Calculated properties

crystal & case & theory & remark & core-level C 1s binding-energy shift (relative to C bonded to 3 H and C in gaseous Si(nPr)(OMe)3) [eV] \\
\hline
a-SiO$_{2}$ functionalized with OH at 4.1 groups/nm² & C atom (in C4H11O2Si; bonded to 3 H and C) of the adsorbed product of the step O-Si(nPr)(OMe)2* + H2O → O-Si(nPr)(OH)(OMe)* + MeOH (earlier: Si(nPr)(OMe)3 binds at O-H and loses OMe as MeOH), surface concentration Γ = 0.69 nm⁻² & HSE06 ΔSCF on r2SCAN+rVV10 geometries & not checked against measurements; one small patch, and a learned potential made the glass; the surface is metastable, as it has a lower form; the product may have lower forms & -0.64 \\